First-principles data

Si44O66 model of amorphous SiOₓ with x = 1.5, reaction Si-Si + HCl → Si-Cl + H-Si of one molecule with one Si-Si bond, one 2.42 Å Si–Si bond chosen for a low-energy product, attacked Si bonded to 2 O and 2 Si, leaving Si bonded to 2 O and 2 Si at 102°, 111° and 117° to the bond / r2SCAN+rVV10 (remark: this method missed its lab check on reaction energies; the glass is a bond-switching model) / ΔrG at 25 °C and gas partial pressures of 1 bar each -0.63 eV / ΔrG at 400 °C and gas partial pressures of 1 bar each -0.03 eV / ΔrG at 900 °C and gas partial pressures of 1 bar each 0.75 eV